DFT results

| compound | space group | case | functional | remark | result |
|---|---|---|---|---|---|
| α-cristobalite SiO2(101) with 2.4 OSiMe3 and 2.4 OH per nm² | - | N atom (in N2O; bonded to N, and to C of the surface; accepting an H bond from O) of reacted N2O (turned into CH3N2O (with CH3 from the slab, on Si)), coverage 0.61 per nm² | r²SCAN on r²SCAN+rVV10 geometries | one of several forms of this termination; other products may be lower | Bader charge of N (ground state) -0.46 e |
| low-density amorphous structure of InGaZnO$_{4}$ at 5.53 grams per cubic centimetre | - | Ga atom (bonded to 4 O; 3.45 Å from the defect) at an O vacancy holding one H (charge -1; as H on metal; the missing O was bonded to 2 In and 1 Ga; nearest metals Ga at 2.0 Å, In at 2.6 Å, In at 2.9 Å, Ga at 2.9 Å and Zn at 3.3 Å) | LAK on r²SCAN geometries | such values missed their lab check; a learned potential made the glass; metals trap two of the electrons, and in HSE06 such forms are almost never as stable as charge +1 | quadrupole coupling C_Q of ⁷¹Ga 10.1 MHz |
| the reaction H2* → 2 H* on Ru(0001) precovered with 5.9 C2H5 per nm² | - | 1.02 nm² cell | r²SCAN+rVV10//rev-vdW-DF2 | the same calculation in rev-vdW-DF2 missed its lab check on clean surfaces' barriers; a stray imaginary mode, so a lower structure may lie near; an adsorbed state may be short-lived; getting through the layer probably has a higher barrier; no saddle, as the path falls straight to the products; the top lies below the separated reactants or products | energy of the proposed path's top above the adsorbed reactant -0.19 eV |
| diamond cubic Si | Fd-3m | C on Si's site next to Zn on Si's site, charge -1, spin 1/2, about Cs symmetry, nucleus: Zn with 1 C at 2.12 Å and 3 Si at 2.42 to 2.53 Å, part of the defect, 2.51 Å from the atom with the most spin | PBEsol on HSE06 geometries | - | quadrupole coupling eQVzz/h of ⁶⁷Zn 24.1 MHz; net spin on the atom (in its Voronoi cell) 0.093 electrons |